First-principles data

DFT-r2SCAN run on tetragonal LaRu₂As₂ (I4/mmm, No. 139) finished: La 5d partial density of states at the Fermi level per eV per La atom = 0.57, La 4f partial density of states at the Fermi level per eV per La atom = 0.12, Ru 4d partial density of states at the Fermi level per eV per Ru atom = 0.48, As 4s partial density of states at the Fermi level per eV per As atom = 0.044, As 4p partial density of states at the Fermi level per eV per As atom = 0.21
DFT-r2SCAN run on cubic TmRh₃C (Pm3̄m, No. 221) finished: Tm 5d partial density of states at the Fermi level per eV per Tm atom = 0.010, Rh 4d partial density of states at the Fermi level per eV per Rh atom = 0.10, C 2p partial density of states at the Fermi level per eV per C atom = 0.036